Computed values

At the mBEEF level, MoPt4 (space group I4/m) (+1% biaxial strain in the (001) plane) shows a volume of 14.7 Å³ per atom.
At the PBEsol level, cubic barium gadolinium tantalate (Ba$_{2}$GdTaO$_{6}$) (space group Fm$\bar{3}$m, #225) shows a volume of 15.2 Å³ per atom.
According to PET-OMat-S (machine-learned potential), Mg2Zn2S3Se (space group P3m1) (-1% uniaxial strain along [11-20]) has a volume of 22.5 Å³ per atom.
At the MACE-MPA-0 (machine-learned potential) level, trigonal KNaPH (space group P3m1, #156) shows a volume of 22.9 Å³ per atom.